Cs3SbSe4 (#217) / r2SCAN+rVV10 / E_form: -1.0 eV/atom
fluorite-type PtGa2 / DFT-PBEsol / E_form: -0.6 eV/atom
MgAl2O4 (R32) / DFT-r2SCAN / E_form: -3.0 eV/atom; vs expt.: MgAl2O4 (Fd-3m): formation enthalpy = -2299.9 kJ/mol, or -3.4053 eV/atom (298 K)
ZrO(OH)2·6H2O (#10) / r2SCAN+rVV10 / E_form: -1.4 eV/atom
ReCoP (#62) / BEEF-vdW / E_form: -0.3 eV/atom
α-SrCN2 (Pnma) / DFT-r2SCAN / E_form: -1.0 eV/atom; vs expt.: SrCN2 (phase not stated): formation enthalpy = -72.5 kcal/mol (298 K)
Sr2Mg14Cd3 (#166) / DFT-r2SCAN / E_form: -0.1 eV/atom
Na5PrW4O16 (#88) / DFT-r2SCAN / E_form: -2.5 eV/atom
ReOsB4 (#51) / DFT-r2SCAN / E_form: -0.4 eV/atom
MgAl2Te4 (#227) / r2SCAN+rVV10 / E_form: -0.6 eV/atom
LuTiNbO6 (#8) / DFT-r2SCAN / E_form: -3.4 eV/atom
Sr2Hg2SeS3 (#6) / DFT-PBEsol / E_form: -1.1 eV/atom
AgMgInTe3 (#8) / r2SCAN+rVV10 / E_form: -0.5 eV/atom
KAlSi2O6 (#4) / DFT-PBEsol / E_form: -2.8 eV/atom; vs expt.: KAlSi2O6 (leucite, I41/a): formation enthalpy = -3019 kJ/mol (298 K)
LiLaO2 (#123) / r2SCAN+U / E_form: -3.0 eV/atom
AgAsS2 (#148) / r2SCAN+rVV10 / E_form: -0.2 eV/atom